First-principles data

Within DFT (r2SCAN), BaIn2GaSn in Imm2 is found to have a CIELAB lightness L* of 81, a CIELAB a* of 0.00, a CIE b* of -3 and a CIE 1976 a,b chroma of 3. Within DFT (r2SCAN), Zr5Sn2Si2 in Cmce is found to have a volume per atom of 21.0 Å³/atom. Sr2Mg2Zn in C2/c was studied in DFT (r2SCAN), where its Re(ε) at 633 nm equals -10 and its imaginary part of the dielectric function at 633 nm equals 11. CsMgUBr6 in P-31c was studied in r²SCAN+U, where its electron DOS effective mass equals 6.8 m0, its effective density of states in the conduction band at 300 K equals 4.5e+20 per cm³, its energy offset of the next same-spin conduction band equals 0.00 eV, its spin splitting between the conduction band edges equals 0.23 eV, its hole density-of-states effective mass equals 35 m0 and its valence-band effective DOS at 300 K equals 5.2e+21 per cm³. Within r²SCAN+rVV10 shifted to the HSE06 gap, YAg2Cl5 in C2/c is found to have a static refractive index n(0) of 1.87, a high-frequency dielectric constant of 3.51, a real refractive index (589 nm) of 1.91, a long-wavelength Δn of 0.047, a 589 nm birefringence of 0.053 and a constringence of 32. Mg4GaSn in P4/mmm was studied in DFT (r2SCAN) (remark: metallic, and in good metals electrons carry most of the heat), where its electronic contribution to the thermal conductivity at 300 K (Wiedemann–Franz law) equals 46 W m⁻¹ K⁻¹, its B/G equals 1.63, its longitudinal sound velocity equals 5.01 km s⁻¹, its transverse speed of sound equals 2.91 km s⁻¹, its mean sound velocity v_m equals 3.23 km s⁻¹, its T_Debye equals 333 K and its minimum phonon thermal conductivity equals 0.72 W m⁻¹ K⁻¹. Within DFT (r2SCAN), PuZrF7 in P2_1 is found to have a separation of the two highest valence bands in the VBM spin channel of 0.00 eV. BaMgPd2 in Pmmn was studied in DFT (r2SCAN), where its mean Ba Bader volume equals 29.7 Å³, its mean Mg Bader volume equals 8.5 Å³ and its mean Pd Bader volume equals 31.3 Å³. Within r²SCAN shifted to the HSE06 gap, KDySiS4 in P2_1 is found to have a principal refractive index at 589 nm (axis nearly normal to the ab plane) of 2.15, a refractive index for 589 nm light polarised parallel to the b-axis of 2.20 and a 589 nm refractive index along an indicatrix axis inclined at 4° to a of 2.25. Within r²SCAN+rVV10, BaBiCuTe3 in P21/m is found to have an average Ba Bader charge of 1.38 e, an average Bi Bader charge of 0.90 e, an average Cu Bader charge of 0.17 e and an average Te Bader charge of -0.82 e. Within DFT (r2SCAN), NaLuPd6O8 in Pm-3 is found to have an Im ε_inter at ħω = 3 eV of 9.6 and an Im ε_inter at ħω = 5 eV of 3.6. Within hybrid DFT (HSE06), K4SnSiSe6 in P1 is found to have a calculated direct gap E_g^dir of 2.85 eV, a calculated electronic band gap E_g with SOC included of 2.82 eV and a calculated direct band gap with SOC of 2.84 eV. Within DFT (r2SCAN), YScO2Te in P2_1/m is found to have a B/G of 2.36, a longitudinal sound velocity of 5.22 km s⁻¹, a transverse speed of sound of 2.72 km s⁻¹, a mean sound velocity v_m of 3.04 km s⁻¹, a T_Debye of 341 K and a minimum phonon thermal conductivity of 0.84 W m⁻¹ K⁻¹. PuO2(IO3)2 in P2_1/c was studied in r²SCAN+rVV10 shifted to the HSE06 gap, where its 589 nm refractive index along an indicatrix axis inclined at 58° to a equals 1.97, its refractive index for 589 nm light polarised parallel to the b-axis equals 2.15 and its n (λ = 589 nm, E at 30° to c) equals 2.15. BaCa2F8 in C2/m was studied in DFT (r2SCAN), where its B equals 56.1 GPa. Within r²SCAN+U, CsBa2Mn2F11 in I4/mmm is found to have a mean atomic spin moment of manganese including its induced spin density of 4 Bohr magnetons. Within DFT (r2SCAN), Ca3Mg4Si4 in Immm is found to have a Re(ε) at 633 nm of 26 and an imaginary part of the dielectric function at 633 nm of 17. Within r²SCAN+U, CsPuSnCl6 in P312 is found to have a Pu local moment of 4.72 Bohr magnetons. Nb14RhPd in Cmmm was studied in DFT (r2SCAN), where its formation energy per atom equals -0.11 eV per atom. Within DFT (r2SCAN), PuAlSiH in P-6m2 is found to have a Drude plasma frequency of 0.57 eV, a Fermi velocity v_F (rms) of 2.02 ×10⁵ m/s, a λ × ρ_0 of 317 ×10⁻¹⁶ Ω m², a smallest principal plasma frequency of 0.48 eV, a maximum Drude plasma frequency of 0.61 eV and a ρλ product along the best axis of 300 ×10⁻¹⁶ Ω m². Within r²SCAN+rVV10, La4P3 in I-43d is found to have a modulus of rigidity of 37.3 GPa, an E of 95.5 GPa, a transverse contraction ratio of 0.28, a ρ of 5.94 g/cm3, a B of 72.9 GPa and a universal anisotropy of 0.21. BaLaNi2Sb2 in P-3m1 was studied in r²SCAN+rVV10, where its λ_dip (reflectance) equals 440 nm and its R at the reflectance dip equals 27 %. Within DFT (r2SCAN), CsLi6NbO6 in R-3m is found to have an EFG tensor eigenvalue V_zz for O of 0.50 ×10²¹ V/m², an EFG asymmetry parameter η at the O site of 0.80, an absolute value of the nuclear quadrupole coupling constant of oxygen of 0.312 MHz and a highest-frequency O NQR line of 0.085 MHz. La2Ga2Ge in Cmcm was studied in DFT (r2SCAN), where its La 5d partial density of states at the Fermi level per eV per La atom equals 0.60, its La 4f partial density of states at the Fermi level per eV per La atom equals 0.053, its Ga 4s partial density of states at the Fermi level per eV per Ga atom equals 0.010, its Ga 4p partial density of states at the Fermi level per eV per Ga atom equals 0.23, its Ge 4s partial density of states at the Fermi level per eV per Ge atom equals 0.005 and its Ge 4p partial density of states at the Fermi level per eV per Ge atom equals 0.11. Within DFT (r2SCAN), Sc4AgAuGa2 in R-3m is found to have a nearest-neighbour bond length d(Sc–Au) of 2.89 Å, a nearest-neighbour bond length d(Sc–Ga) of 2.89 Å and a nearest-neighbour bond length d(Sc–Ag) of 2.94 Å. Cs2TiW3O12 in R-3m was studied in DFT (r2SCAN), where its mean Cs Bader volume equals 35.6 Å³, its mean Ti Bader volume equals 6.8 Å³, its mean W Bader volume equals 8.6 Å³ and its mean O Bader volume equals 13.9 Å³. NaSmCoWO6 in P21 was studied in r²SCAN+U, where its M_tot (excl. 4f) equals 0.00 μB per formula unit. RbLu(SeO4)2 in C2/m was studied in r²SCAN shifted to the HSE06 gap, where its direct absorption edge (α = 1 μm⁻¹) equals 6.63 eV, its calculated onset energy in excess of the band gap E_g equals 0.59 eV, its direct absorption edge (α = 10 μm⁻¹) equals 6.97 eV, its direct absorption coefficient at 589 nm equals 0.00 per μm and its ideal PCE at 0.5 μm absorber thickness (direct transitions only) equals 0.0 %. NaCSO3Cl3·H2O in P2_1/c was studied in r²SCAN+rVV10, where its EFG tensor eigenvalue V_zz for S equals 1.53 ×10²¹ V/m², its EFG asymmetry parameter η at the S site equals 0.67, its absolute value of the nuclear quadrupole coupling constant of sulfur equals 2.56 MHz and its highest-frequency S NQR line equals 1.37 MHz. Y3Ni8Ga in R3m was studied in DFT (r2SCAN), where its occupation n_4p per Ga atom equals 2.3 and its barycentre of the filled part of the Ga 4p band referenced to the Fermi energy equals -3.47 eV. Within DFT (r2SCAN), ZrCuZn in P-62m is found to have a Drude plasma frequency of 3.05 eV, a Fermi velocity v_F (rms) of 2.90 ×10⁵ m/s, a λ × ρ_0 of 16.1 ×10⁻¹⁶ Ω m², a smallest principal plasma frequency of 1.84 eV, a maximum Drude plasma frequency of 4.59 eV and a ρλ product along the best axis of 7.09 ×10⁻¹⁶ Ω m². BaAmCl6 in R-3 was studied in r²SCAN+rVV10, where its calculated direct gap E_g^dir equals 0.66 eV and its calculated electronic band gap E_g with SOC included equals 0.34 eV.